Simulation summary

Compound & System & Theory & Distance from S to In (the 4 nearest In) [Å] & Stretching force constant between S and In (the 4 nearest In) [eV/Å²] \\
\hline
zincblende indium(III) phosphide & sulfur substitutional on phosphorus (SP), charge state +1 & HSE06 hybrid DFT & 2.65 & 2.4 \\